First-principles data

| Formula | Space group | Case | Theory | Remark | ⁷⁵As isotropic hyperfine coupling constant a_iso [MHz] | ⁷⁵As dipolar hyperfine coupling A_dip (A∥ = A_iso + 2A_dip) [MHz] |
|---|---|---|---|---|---|---|
| zinc-blende GaAs | F-43m | B on Ga's site next to Ga on As's site, charge +1, spin 1/2, about Cs symmetry, nucleus: As with 4 Ga at 2.45 to 2.48 Å, 3.79 Å from the atom with the most spin, mean of 2 alike | DD-PBE0 on HSE06 geometries | probably depends on the cell's size; the isotropic part lacks core polarization | 26.1 | 11.9 |